{"compound": "AgAlSb4O12", "space_group": "P2/m", "method": "r²SCAN+D3(BJ)", "remark": "doubtful: it includes the strain energy of another functional's geometry", "ΔEf [eV/atom]": -1.63}
{"compound": "HfZrSiGeO8", "space_group": "I-4m2", "method": "SCAN", "ΔEf [eV/atom]": -3.17}
{"compound": "In2GaAl2As5", "space_group": "R3m", "method": "GGA-PBEsol", "ΔEf [eV/atom]": -0.29}
{"compound": "In3AlP3As", "space_group": "Aem2", "method": "LAK", "remark": "doubtful: it includes the strain energy of another functional's geometry", "ΔEf [eV/atom]": -0.50}